{"formula": "Ni14CuGe", "sg": "Amm2, orthorhombic", "xc": "DFT-r2SCAN", "plasma frequency [eV]": 4.24, "rms Fermi velocity [×10⁵ m/s]": 2.67, "resistivity times mean free path [×10⁻¹⁶ Ω m²]": 9.82, "lowest plasma frequency [eV]": 4.10, "highest plasma frequency [eV]": 4.43, "resistivity times mean free path along best axis [×10⁻¹⁶ Ω m²]": 7.97}
{"formula": "Co5In6", "sg": "Immm, orthorhombic", "xc": "DFT-r2SCAN", "plasma frequency [eV]": 2.63, "rms Fermi velocity [×10⁵ m/s]": 3.32, "resistivity times mean free path [×10⁻¹⁶ Ω m²]": 26.0, "lowest plasma frequency [eV]": 2.46, "highest plasma frequency [eV]": 2.72, "resistivity times mean free path along best axis [×10⁻¹⁶ Ω m²]": 25.0}